First-principles data

the gas-phase dissociation TaCl4(SMe) → TaCl4 + SMe by CCSD(T)//ωB97X-D3(BJ) (remark: not checked against measurements) -> bond dissociation energy (BDE) at 0 K 2.79 eV
the aqueous cleavage of the Hf-O bond of Hf(OH)3-OHf(OH)3 (a cluster model of HfO2) by H3PO4, 2 further explicit waters, etchant at 1 mol/L, an alternative to the lowest path found, a path on which the metal first binds the new group by LC-ωPBE-D3(BJ)/SMD//B3LYP-D4 (remark: this method missed its lab check; the metal has fewer neighbors than in many solids, so may react far more easily than its film; the metal may hold too few waters; ωB97M-V's barriers on metals are below measured ones; forms with a further bridge, which can be much lower, were left out) -> maximum Gibbs energy rise from the reactants or any minimum to a later transition state at 25 °C 50.5 kJ/mol